Computed values

CdSnAsSb (R3m), +4.5% uniaxial strain parallel to [0001]; HSE12; cell volume per atom: 33 Å³ per atom
Y3CuAl3Sn2 (P-62m); HSE12s; cell volume per atom: 22 Å³ per atom